DFT results

| Crystal | Space group | Functional | Mean plasma frequency [eV] |
|---|---|---|---|
| wilkmanite (trinickel tetraselenide) | C2/m | r2SCAN+rVV10, from the Fermi surface | 3.42 |